First-principles data

Task: estimate the r2SCAN+rVV10 result for GaAl3Sb4 (space group P-43m).
Answer: hull distance 2 meV atom⁻¹, cohesive energy per atom 3.41 eV per atom, D_calc 4.56 g/cm^3 and formation energy per atom including spin-orbit coupling -0.226 eV per atom

Task: estimate the r2SCAN+rVV10 result for La2CBr2 (space group R-3m, no. 166).
Answer: hull distance 155 meV atom⁻¹, cohesive energy per atom 5.22 eV per atom and D_calc 5.31 g/cm^3

Task: estimate the DFT-r2SCAN result for Ni2ZnIn (space group Fm-3m, no. 225).
Answer: ΔHf -0.16 eV per atom

Task: estimate the DFT-r2SCAN result for MgTiPd14 (space group P4/mmm, no. 123).
Answer: average volume per atom 14.9 A^3/atom